First-principles data

Task: estimate the PBEsol result for YGe2TaO8 [I-4m2].
Answer: energy of formation -2.5 eV per atom

Q: What does HSE06 give for a Rh₃CuGa₄(100) slab [I4/mmm] (thickness t = 6.0 Å)?
A: The work function is 4.6 eV.

Q: What does r2SCAN+rVV10 give for Ni6InGa [P4/mmm]?
A: The density of states within about 0.4 eV of the Fermi level is 0.694 states/eV per atom, the spin polarisation near the Fermi level is -50.02 % and the largest spin moment on one atom is 0.457 μB.

Q: What does HSE12 give for a rutile MgF₂(001) slab [P4₂/mnm] (thickness t = 13.8 Å)?
A: The electron affinity is 1.2 eV.

Task: estimate the PET-OMat-S (machine-learned potential) result for Hf4NiPd7Sn4 [P-43m].
Answer: highest zone-centre vibration of the computed cell 168.2 cm⁻¹

Q: What does SOGGA give for a neutral Te-on-Pd antisite defect (TePd) (12-fold site) in a sheet of Pd₅SnTe₂ (cell size N_atoms = 32)?
A: The work function is 4.3 eV.

Task: estimate the LDA result for a neutral Hf vacancy in NaAg3HfS4 [P-43m] (36-atom cell) (remark: doubtful).
Answer: net spin moment of the cell 0.259 μB and largest spin moment on one atom 0.020 μB

Q: What does N12 give for the (110) surface of V2MoMn [F-43m] (8.3 Å film)?
A: The density of states within about 0.2 eV of the Fermi level is 1.167 states/eV per atom.

Task: estimate the rVV10 result for a sheet of SbS2 [C2/m] (1 layer).
Answer: energy of formation -0.2 eV per atom

Q: What does r2SCAN give for a slab cut parallel to the (11-20) plane of RbCrVCl₆ (t ≈ 9 Å, outermost Cl atoms replaced with I)?
A: The net moment is 0.7 μB per atom.

Task: estimate the r2SCAN result for the (100) surface of Ga3N2P [Imm2] (5.1 Å film).
Answer: ionization potential 5.5 eV

Task: estimate the optB88-vdW result for Te replacing Se (TeSe) (site 1 of 2) in Pd₃AgSe₆ [R3] (1 out of 24) (remark: doubtful: it includes the strain energy of another functional's geometry).
Answer: substitution energy 0.0 eV

Task: estimate the PBEsol result for the (010) surface of HgZn3STe3 [Amm2] (21.2 Å film).
Answer: electron affinity 4.9 eV

Task: estimate the HSE06 result for Ti replacing vanadium (Ti_{V}) (8-fold site) in V₅BGe₃ [P6₃/mcm] (1 out of 20).
Answer: substitution energy -0.3 eV

Task: estimate the r2SCAN result for a ZrCu₂Ga(110) slab [Fm-3m] (thickness t = 8.7 Å).
Answer: mean distance to the nearest neighbour 2.655 Å, distance between the film's outermost nuclei 6.770 Å and shortest distance between two atoms 2.644 Å

Task: estimate the PBEsol result for TiPtNiZn [I-4m2] (remark: without LO-TO splitting).
Answer: top optical phonon 280 cm⁻¹